DFT results

| Formula | Space group | System | Method | Remark | Result |
|---|---|---|---|---|---|
| gas-phase dissociation MgCp(OSiMe3) → MgCp + OSiMe3 | - | - | ωB97M-V//ωB97X-D3(BJ) | not checked against measurements | bond dissociation energy at 0 K 5.06 eV |
| 4H-silicon carbide | - | aluminum–chlorine defect pair (Al_{Si}–Cl_{C}), 4H polytype, charge -1, spin 1/2, on the hexagonal site of C and the quasi-cubic site of Si, about C1 symmetry, nucleus: Al with 3 C at 1.92 to 1.93 Å and 1 Cl at 2.25 Å, part of the defect, 3.8 Å from the atom with the most spin | HSE06 hybrid DFT | the isotropic part lacks core polarization | isotropic ²⁷Al HFCC 0.24 MHz; axial part b of the aluminum-27 hyperfine interaction (A∥ = A_iso + 2b) 0.16 MHz |
| cubic Y2O3 | Ia-3 | interstitial H next to interstitial O, charge 0, spin 1/2, about C1 symmetry, nucleus: Y with 7 O at 2.25 to 2.47 Å, 2.47 Å from the atom with the most spin | HSE06 hybrid DFT | this charge is never the stable one; the isotropic part lacks core polarization | ⁸⁹Y HFC principal value (smallest in magnitude) 0.34 MHz; ⁸⁹Y principal hyperfine coupling constant (intermediate in magnitude) 0.40 MHz; largest-magnitude principal component of A(⁸⁹Y) -4.15 MHz |
| TaN | P-6m2 | S trapped at a vacancy of N, S next to 6 Ta and 8 N | r2SCAN meta-GGA | - | net Bader charge of sulfur -1.28 e; volume of the S atom's Bader basin 13.7 Å^3 |
| a-GaZnO (Ga:Zn = 1:1) | - | Ga atom (bonded to 4 O; 3.17 Å from the defect) at an O vacancy holding one H (charge +1; as H on metal; the missing O was bonded to 1 Ga and 3 Zn; nearest metals Ga at 1.9 Å, Zn at 2.1 Å, Zn at 2.7 Å, Ga at 2.8 Å and Zn at 3.1 Å) | r2SCAN meta-GGA | such values missed their lab check; a learned potential made the glass; the sign means little, as η is near 1 | NQCC C_Q for Ga-71 14.1 MHz; electric field gradient asymmetry parameter 0.98 |
| bulk Fe | Im-3m | etch reaction Fe(s) + 2 HCl(g) + 2 NH3(g) → FeCl2(NH3)2(g) + H2(g) | rev-vdW-DF2//r2SCAN+rVV10 | only r2SCAN+rVV10 has a lab check's verdict | energy change of the overall reaction per etched atom -0.91 eV |
| (101) surface of α-cristobalite SiO2 with a single-silanol density of 4.9 nm⁻² | - | S atom (in C6H17HfN2S; bonded to H and Hf; accepting an H bond from O) of the adsorbed product of the step O-Hf(NEtMe)3* + H2S → O-Hf(NEtMe)2(SH)* + HNEtMe (earlier: Hf(NEtMe)4 binds at O-H and loses NEtMe as HNEtMe), coverage 0.61 per nm² | r2SCAN ΔSCF on r2SCAN+rVV10 geometries | its lab check passed, but had no case like this; the product may have lower forms | binding energy Eb of the sulfur 2p3/2 level with respect to the vacuum level of the surface without adsorbates (calibrated to one measured line) 167.50 eV |
| a-GaZnO (Ga:Zn = 5:1) | - | O atom (bonded to 3 Ga and 1 Zn at 1.88 to 2.35 Å), defect-free, quenched sample 7 | HSE06 on r2SCAN geometries | such values missed their lab check; a learned potential made the glass | ¹⁷O QCC (C_Q) 4.35 MHz |
| Ta | P42/mnm | dissolved Li | optB86b-vdW on r2SCAN geometries | the same calculation in r2SCAN missed its lab check | Q_int (equilibrium, from the most stable site) 2.26 eV |
| layered hexagonal GaN co-doped with 4.17 cat% Sr and 4.17 cat% Hf, held flat | - | stress-free, one quasi-random Ga44Sr2Hf2N48 cell | HSE06 on r2SCAN+rVV10 geometries | this method missed its lab check | calculated band gap Eg (counting any defect levels) 2.53 eV |
| zinc-blende gallium arsenide | - | carbon replacing gallium (C_{Ga}), charge +1 | PBEsol (partly with r2SCAN force constants) + T-matrix | not checked against measurements; the defect's scattering is probably a little low; a charged defect's resonance can depend on the cell's size | lowest phonon resonance frequency (sharp or broad resonance) in the scattering phase shifts 3.5 THz |
| wurtzite aluminum nitride | P63mc | boron–vacancy defect pair (B_{Al}–V_{Al}), charge -1, spin 1, about C1 symmetry, nucleus: N with 3 Al at 1.87 Å, 3.49 Å from the atom with the most spin | DD-PBE0 on HSE06 geometries | - | isotropic part of the nitrogen-14 hyperfine tensor 14.0 MHz; axial part b of the ¹⁴N hyperfine interaction (A∥ = a_iso + 2b) 17.5 MHz; ¹⁴N nuclear quadrupole coupling constant 5.00 MHz; Voronoi spin population of the atom 0.758 electrons |
| a-InGaO (In:Ga = 2:1) | - | Ga atom (bonded to 5 O; 3.46 Å from the defect) at an O vacancy holding one H (charge +1; as H on metal; the missing O was bonded to 2 In and 2 Ga; nearest metals Ga at 1.8 Å, In at 2.2 Å, Ga at 2.3 Å, In at 2.4 Å and Ga at 3.4 Å) | r2SCAN meta-GGA | not checked against measurements; a learned potential made the glass; the structure isn't a minimum in HSE06; without the cell's charged background, about 0.2 eV higher per unit of positive charge; with the core hole its sign may differ | initial-state Ga 1s core-level binding energy shift relative to the Ga average in the defect-free film -0.35 eV; initial-state chemical shift of the Ga 1s XPS binding energy from the same atom's defect-free value 0.08 eV |
| V_OH defect (one H inside an O vacancy) in a-In-Hf-Zn-O with In:Hf:Zn = 3:1:2 | - | charge +1, with H bonded to Zn at 1.73 Å, In at 2.13 Å, Zn at 2.25 Å, Hf at 2.37 Å, and 2.68 Å from the nearest O | r2SCAN meta-GGA | a learned potential made the glass; this method's wavenumbers just missed their lab check | wavenumber of the stiffest harmonic H mode 1278 cm⁻¹; Bader charge of the hydrogen atom -0.54 e |
| CH3CH2OH(ads) → CH2CH2OH(ads) + H(ads) on chd-precovered (1.9 nm⁻²) Ru(0001) | - | 1.59 nm² cell, chd: 1,3-cyclohexadiene | r2SCAN+rVV10//rev-vdW-DF2 | not checked against measurements | surface reaction energy ΔE, each adsorbate in its own cell -0.25 eV |
| post-reaction complex for the gas-phase ligand metathesis WH2F4 + SiH4 → WH3F3 + SiH3F | - | singlet | ωB97X-D3(BJ) | - | r_Si–F (bond formed during the reaction) 1.66 Å; Mayer bond order of the Si–F bond formed in the reaction 0.85 |
| (0001) surface of LaF3 | - | ligand transfer F* + CCl4 → Cl* + CFCl3, which hands Cl to a top La atom (originally bonded to 9 F), 1.33 nm² cell | r2SCAN+rVV10 | other bonds change too | bond distance of the new Cl–La bond in the final state 3.11 Å |
| the aqueous cleavage of the Si-N bond of Si(CH3)2(NH2)-NHSiH3 (a cluster model of SiCN) by HF with HCl | - | 3 further explicit waters, etchant at 1 mol/L, its parts already together, associative path | r2SCAN-D4/SMD//B3LYP-D4 | this method missed its lab check | free energy of the pre-reaction complex with respect to the isolated reactants at 25 °C -41.7 kJ mol⁻¹; ΔG‡(TS1) relative to separated reactants (Si–F formation + 3 H transfers, 25 °C) -9.0 kJ mol⁻¹; free energy of intermediate 1 (adduct) at 25 °C with respect to the separated reactants -37.4 kJ mol⁻¹; free energy of intermediate 2 (an adduct) with respect to the isolated reactants at 25 °C -68.2 kJ mol⁻¹; free energy of the product complex with respect to the isolated reactants at 25 °C -96.9 kJ mol⁻¹ |
| the aqueous cleavage of the Si-O bond of Si(CH=CH2)(CH3)2-OSiH3 (a cluster model of a silylated oxide or low-k film) by water (helped by H3PO4) | - | 3 further explicit waters, etchant at 1 mol/L, associative path | ωB97M-V/SMD//B3LYP-D4 | this method missed its lab check | electronic energy of the pre-reaction complex with respect to the separated reactants -41.2 kJ mol⁻¹; electronic energy of the first transition state (Si–O bond formation with 2 hydrogen transfers) with respect to the isolated reactants 42.0 kJ mol⁻¹; ΔEel(separated reactants → intermediate adduct) 34.5 kJ mol⁻¹; ΔEel(TS2, Si–O cleavage + 2 H transfers) vs. separated reactants 43.2 kJ mol⁻¹; ΔE_elec of the product complex vs. separated reactants -25.6 kJ mol⁻¹ |
| baddeleyite (zirconia) | - | lithium replacing zirconium (Li_{Zr}), charge -2, spin 1/2, about C1 symmetry, nucleus: O with 3 Zr at 2.03 to 2.18 Å, 2.85 Å from the atom with the most spin | r2SCAN on HSE06 geometries | this charge is never the stable one; in a test radical the isotropic part was over 25% off the all-electron value | isotropic ¹⁷O hyperfine constant A_iso -7.80 MHz; electron–nuclear dipolar coupling constant T for ¹⁷O (A∥ = A_iso + 2T) -7.13 MHz |
| reaction Rh(hfac)(CO)2* → Rh(hfac)(CO)* + CO* on Rh(211) precovered with 1.1 hfac per nm² | - | 1.78 nm² cell, hfac: hexafluoroacetylacetonate | harmonic transition-state theory on optB88-vdW//rev-vdW-DF2 | the same calculation in rev-vdW-DF2 missed its lab check on clean surfaces' barriers; may be too fast, as any rise to the separated fragments isn't counted | log10 of the forward rate constant in s⁻¹ at 200 °C 11.7; log10 of the forward rate constant in s⁻¹ at 300 °C 11.9; log10 of the forward rate constant in s⁻¹ at 400 °C 12.1; decadic logarithm of the reactive sticking coefficient at 300 °C in the absence of blocking by the layer 0.0 |
| regular C-C bond with added H and OH near the interface of SiO2 on the polar faces of 4H-SiC (model 4) | - | 1.1 Å into the 4H-SiC from interface 1, the Si face, (0001), of 4H-SiC against SiO2 | TASK | one site in one model; a lower structure may be missing; the defect moves or rebonds away from this site; a nearby site is lower; a lower state of another sort isn't counted; its depth differs with its charge; the same calculation in HSE06 missed its lab check | +2/+1 trap level above the valence band edge of 4H-SiC 0.66 eV |
| hafnium oxide | Pca21 | nitrogen–yttrium defect pair (N_{O}–Y_{Hf}), charge +2, at a 3-fold site of O, C1 symmetry, local vibrational mode: the only one | RPBE at r2SCAN's lattice | its lab check passed, but had no case like this | harmonic vibrational frequency 914 cm⁻¹ |
| alpha-quartz GeO2 | P3121 | B on Ge's site, charge -1, C2 symmetry, local vibrational mode: the 2nd highest of 4, in a phonon gap | r2SCAN meta-GGA | - | fractional contribution of the defect's boron atom to the kinetic energy of the mode 0.38; fraction of the mode's kinetic energy on one O atom 1.47 Å from the defect B atom 0.13; fraction of the mode's kinetic energy on one O atom 1.48 Å from the defect B atom 0.13; fractional contribution to the mode's kinetic energy from the larger contributor of 2 oxygen atoms 1.49 Å from the defect's boron 0.10; mode kinetic energy fraction on O at 1.49 Å from the defect B atom (lower value of 2 such neighbors) 0.09; inclination to the c axis of the motion of the boron atom in the defect 14 deg |